r²SCAN gives orthorhombic CoAgCu$_{4}$ [No. 38] (1:1 superlattice) a mean density of states in a window of roughly ±0.4 eV centred on E$_{F}$ of 0.408 states/eV per atom, a spin polarisation near the Fermi level of -27.76 % and a maximum local spin moment of 1.806 μ_B.
r2SCAN+D3(BJ) gives trigonal ordered PtTe$_{0.5}$Se$_{0.5}$S [No. 156] (2:2 superlattice) a mean density of states in a window of roughly ±0.4 eV centred on E$_{F}$ of 0.219 states/eV per atom.